When NbLiO₃ (C2/c, #15) is calculated with r2SCAN, the mean Bader basin volume (Li) is 3.2 Å³, the mean Bader basin volume (Nb) is 9.2 Å³ and the mean Bader basin volume (O) is 15.9 Å³.